1. the aqueous equilibrium C7H6O3 ⇌ C7H5O3⁻ + H⁺, ligand, in any protonation state: salicylate: DLPNO-CCSD(T)/CBS//B3LYP-D4 plus ωB97M-V/SMD solvation with no outer waters and a literature proton hydration energy (remark: the same calculation in ωB97M-V/SMD missed its lab check; the method's mean absolute error on like measurements is 3.2 log units) −log Ka at 25 °C 4.7
2. wurtzite GaN co-doped with Zn (12.5% of cation sites) and Hf (12.5% of cation sites), zero stress, single Ga₃₆Zn₆Hf₆N₄₈ SQS, monodomain state: r2SCAN+rVV10 (remark: not checked against measurements) C11 313 GPa, C12 139 GPa, C13 115 GPa, C33 292 GPa, C44 82 GPa